DFT results

PBEsol on HSE06 geometries gives Al-site Ga paired with Al-site Mg (GaAl–MgAl) in alpha-Al2O3 (R-3c, No. 167) (charge +1, spin 1, about C1 symmetry) a net unpaired spin on all aluminum atoms combined of -0.01 electrons, a net unpaired spin on all gallium atoms combined of 0.00 electrons, a net unpaired spin on all magnesium atoms combined of 0.01 electrons and a net unpaired spin on all oxygen atoms combined of 2.01 electrons.